Calculated properties

Crystal	Space group	Functional	Result
CaAuSi	P$\bar{6}$m2	r²SCAN	elastic constant C$_{11}$ 162 GPa; elastic constant C$_{12}$ 68.6 GPa; elastic constant C$_{13}$ 55.0 GPa; elastic constant C$_{33}$ 55.8 GPa; elastic constant C$_{44}$ 33.8 GPa
Ba$_3$Pd$_4$As$_4$	C2/m	r²SCAN	elastic constant C$_{11}$ 118 GPa; elastic constant C$_{12}$ 64.2 GPa; elastic constant C$_{13}$ 51.8 GPa; elastic constant C$_{22}$ 123 GPa; elastic constant C$_{23}$ 43.0 GPa; elastic constant C$_{33}$ 96.8 GPa
Y$_{13}$Co$_2$	P$\bar{1}$	r²SCAN	elastic constant C$_{24}$ -2.5 GPa; elastic constant C$_{25}$ -2.6 GPa; elastic constant C$_{26}$ -6.8 GPa; elastic constant C$_{34}$ -1.1 GPa; elastic constant C$_{35}$ 4.6 GPa; elastic constant C$_{36}$ 1.4 GPa
FePd$_6$Cu$_2$	Fmmm	r²SCAN	elastic constant C$_{11}$ 234 GPa; elastic constant C$_{12}$ 163 GPa; elastic constant C$_{13}$ 133 GPa; elastic constant C$_{22}$ 214 GPa; elastic constant C$_{23}$ 162 GPa; elastic constant C$_{33}$ 238 GPa
La$_3$Au$_4$Al$_2$	C2/m	r²SCAN	elastic constant C$_{44}$ 24.0 GPa; elastic constant C$_{55}$ 26.1 GPa; elastic constant C$_{66}$ 25.3 GPa; elastic constant C$_{15}$ -5.2 GPa; elastic constant C$_{25}$ -5.9 GPa; elastic constant C$_{35}$ -9.4 GPa
BaAuSbTe$_3$	P2$_1$/m	r2SCAN+rVV10	elastic constant C$_{44}$ 19.3 GPa; elastic constant C$_{55}$ 15.9 GPa; elastic constant C$_{66}$ 34.0 GPa; elastic constant C$_{15}$ -3.8 GPa; elastic constant C$_{25}$ -1.2 GPa; elastic constant C$_{35}$ 1.1 GPa
Mn$_5$Co$_{24}$	I$\bar{4}$3m	r²SCAN	elastic constant C$_{11}$ 306 GPa; elastic constant C$_{12}$ 135 GPa; elastic constant C$_{44}$ 60.0 GPa
AgScZrSe4	Imma	r2SCAN+rVV10	elastic constant C$_{44}$ 26.1 GPa; elastic constant C$_{55}$ 26.8 GPa; elastic constant C$_{66}$ 11.3 GPa
C8H16O5Sn	C2/c	r2SCAN+rVV10	elastic constant C$_{11}$ 26.0 GPa; elastic constant C$_{12}$ 11.6 GPa; elastic constant C$_{13}$ 16.8 GPa; elastic constant C$_{22}$ 37.7 GPa; elastic constant C$_{23}$ 22.3 GPa; elastic constant C$_{33}$ 50.6 GPa
Y4CuO7	C2/m	r²SCAN	elastic constant C$_{44}$ 32.4 GPa; elastic constant C$_{55}$ 67.5 GPa; elastic constant C$_{66}$ 129 GPa; elastic constant C$_{15}$ -13.4 GPa; elastic constant C$_{25}$ -24.5 GPa; elastic constant C$_{35}$ 37.2 GPa
Mo$_2$Co$_3$Rh$_3$	Pm	r²SCAN	elastic constant C$_{46}$ 1.8 GPa
BaSrSiS$_4$	P2$_1$/m	r2SCAN+rVV10	elastic constant C$_{11}$ 63.0 GPa; elastic constant C$_{12}$ 17.9 GPa; elastic constant C$_{13}$ 32.7 GPa; elastic constant C$_{22}$ 73.6 GPa; elastic constant C$_{23}$ 20.9 GPa; elastic constant C$_{33}$ 82.7 GPa
Zr4GeC2Sb	P-6m2	r²SCAN	elastic constant C$_{11}$ 210 GPa; elastic constant C$_{12}$ 111 GPa; elastic constant C$_{13}$ 108 GPa; elastic constant C$_{33}$ 250 GPa; elastic constant C$_{44}$ 106 GPa
SrYCuTe₂S	Cmcm, No. 63	r2SCAN+rVV10	elastic constant C$_{11}$ 99.9 GPa; elastic constant C$_{12}$ 33.5 GPa; elastic constant C$_{13}$ 24.3 GPa; elastic constant C$_{22}$ 85.1 GPa; elastic constant C$_{23}$ 33.3 GPa; elastic constant C$_{33}$ 114 GPa
Ti2GeSi	Amm2	r²SCAN	elastic constant C$_{44}$ 64.9 GPa; elastic constant C$_{55}$ 63.1 GPa; elastic constant C$_{66}$ 152 GPa
V$_8$O$_{15}$	P$\bar{1}$	r2SCAN+U	elastic constant C$_{11}$ 336 GPa; elastic constant C$_{12}$ 146 GPa; elastic constant C$_{13}$ 144 GPa; elastic constant C$_{22}$ 373 GPa; elastic constant C$_{23}$ 118 GPa; elastic constant C$_{33}$ 353 GPa
calcium metavanadate	C222	r²SCAN	elastic constant C$_{44}$ 13.6 GPa; elastic constant C$_{55}$ 15.1 GPa; elastic constant C$_{66}$ 17.4 GPa
Bi$_2$Ga$_2$Al$_2$O$_9$	Pbam	r²SCAN	elastic constant C$_{44}$ 78.8 GPa; elastic constant C$_{55}$ 52.3 GPa; elastic constant C$_{66}$ 92.7 GPa
NiIn2Se4	P1	r2SCAN+rVV10	elastic constant C$_{45}$ 1.1 GPa; elastic constant C$_{46}$ -2.3 GPa; elastic constant C$_{56}$ 4.8 GPa
La$_2$Pd$_3$PtAl$_2$	P3m1	r²SCAN	elastic constant C$_{11}$ 163 GPa; elastic constant C$_{12}$ 83.3 GPa; elastic constant C$_{13}$ 65.8 GPa; elastic constant C$_{33}$ 115 GPa; elastic constant C$_{44}$ 27.5 GPa; elastic constant C$_{14}$ 0.0 GPa
YSc$_4$In$_5$	P4/mmm	r²SCAN	elastic constant C$_{11}$ 83.7 GPa; elastic constant C$_{12}$ 61.4 GPa; elastic constant C$_{13}$ 59.8 GPa; elastic constant C$_{33}$ 97.4 GPa; elastic constant C$_{44}$ 59.0 GPa; elastic constant C$_{66}$ 49.3 GPa
Li₄NiO₆Ru	C2, monoclinic	r2SCAN+U	elastic constant C$_{11}$ 238 GPa; elastic constant C$_{12}$ 67.7 GPa; elastic constant C$_{13}$ 44.6 GPa; elastic constant C$_{22}$ 259 GPa; elastic constant C$_{23}$ 48.6 GPa; elastic constant C$_{33}$ 206 GPa
AuOF	R$\bar{3}$	r²SCAN	elastic constant C$_{15}$ -2.9 GPa
C$_{18}$H$_{42}$O$_2$OsP$_2$	P$\bar{1}$	r2SCAN+rVV10	elastic constant C$_{11}$ 19.6 GPa; elastic constant C$_{12}$ 6.2 GPa; elastic constant C$_{13}$ 5.8 GPa; elastic constant C$_{22}$ 20.5 GPa; elastic constant C$_{23}$ 13.7 GPa; elastic constant C$_{33}$ 22.8 GPa
YZnGa	P6$_3$mc	r²SCAN	elastic constant C$_{11}$ 171 GPa; elastic constant C$_{12}$ 46.9 GPa; elastic constant C$_{13}$ 44.5 GPa; elastic constant C$_{33}$ 122 GPa; elastic constant C$_{44}$ 77.8 GPa
La$_7$Ta$_3$W$_4$O$_{30}$	P$\bar{1}$	r²SCAN	elastic constant C$_{11}$ 318 GPa; elastic constant C$_{12}$ 79.6 GPa; elastic constant C$_{13}$ 73.3 GPa; elastic constant C$_{22}$ 199 GPa; elastic constant C$_{23}$ 71.9 GPa; elastic constant C$_{33}$ 199 GPa
RbInS$_2$	C2/c	r2SCAN+rVV10	elastic constant C$_{11}$ 43.3 GPa; elastic constant C$_{12}$ 23.0 GPa; elastic constant C$_{13}$ 20.7 GPa; elastic constant C$_{22}$ 43.2 GPa; elastic constant C$_{23}$ 20.6 GPa; elastic constant C$_{33}$ 50.3 GPa
Ge2B2O5	P1	r²SCAN	elastic constant C$_{24}$ -4.0 GPa; elastic constant C$_{25}$ 1.2 GPa; elastic constant C$_{26}$ -6.7 GPa; elastic constant C$_{34}$ 15.4 GPa; elastic constant C$_{35}$ 13.7 GPa; elastic constant C$_{36}$ -0.5 GPa
CaLaAgTe$_3$	P2$_1$/m	r2SCAN+rVV10	elastic constant C$_{44}$ 19.3 GPa; elastic constant C$_{55}$ 18.6 GPa; elastic constant C$_{66}$ 37.1 GPa; elastic constant C$_{15}$ -6.1 GPa; elastic constant C$_{25}$ -2.3 GPa; elastic constant C$_{35}$ -8.5 GPa
GeSiSe$_3$	C2/m	r2SCAN+rVV10	elastic constant C$_{11}$ 74.7 GPa; elastic constant C$_{12}$ 6.2 GPa; elastic constant C$_{13}$ 9.0 GPa; elastic constant C$_{22}$ 115 GPa; elastic constant C$_{23}$ 14.4 GPa; elastic constant C$_{33}$ 23.9 GPa
CsPaH$_2$Cl$_8$	P$\bar{1}$	r2SCAN+rVV10	elastic constant C$_{11}$ 19.8 GPa; elastic constant C$_{12}$ 5.8 GPa; elastic constant C$_{13}$ 8.4 GPa; elastic constant C$_{22}$ 21.4 GPa; elastic constant C$_{23}$ 4.9 GPa; elastic constant C$_{33}$ 25.6 GPa
SrCo$_3$Si$_2$	P6/mmm	r²SCAN	elastic constant C$_{11}$ 242 GPa; elastic constant C$_{12}$ 55.9 GPa; elastic constant C$_{13}$ 118 GPa; elastic constant C$_{33}$ 252 GPa; elastic constant C$_{44}$ 106 GPa